DFT results

| formula | system | theory | remark | formation energy referenced to gas-phase NH3 and H2 [eV] |
|---|---|---|---|---|
| NH2NH adsorbed on (321)-oriented molybdenum after prior adsorption of 2.4 C₅H₅ groups per nm² | A = 1.67 nm² | RPBE//rev-vdW-DF2 | the same calculation in rev-vdW-DF2 missed its lab check on clean surfaces; the layer has a lower arrangement that the search missed | 1.32 |